When Ti12Ga3Sn [Pmmm] is calculated with r²SCAN, the net magnetization is 0.00 μB/atom.
We ran r²SCAN on niobium cobalt boride (NbCo2B2) [#36] and found that its net magnetization is 0.00 μB/atom.